Simulation summary

At the PBE level, the (100) facet of sodium tellurate(IV) (Pma2, #28) (10.6 Å thick layer) shows an E_vac − E_CBM of 1.42 eV.